First-principles data

amorphous In-Ga mixed oxide with a molar In-to-Ga ratio of 1:2, Ga atom (with a share of the trapped electrons; neighbours O at 1.88, 1.90 and 1.92 Å; nearest metal In at 2.60 Å; 2.47 Å from the defect) at interstitial H (charge -1; as a hydroxyl; nearest metals Ga at 2.5 Å, Ga at 2.6 Å, In at 2.8 Å, In at 3.0 Å and In at 3.1 Å); HSE06 on r2SCAN geometries (remark: such values missed their lab check; a learned potential made the glass; metals trap two of the electrons, and in HSE06 such forms are almost never as stable as charge +1; includes a lasting rearrangement of the glass; the sign means little, as η is near 1); C_Q(⁷¹Ga): 17.8 MHz; EFG tensor asymmetry: 0.91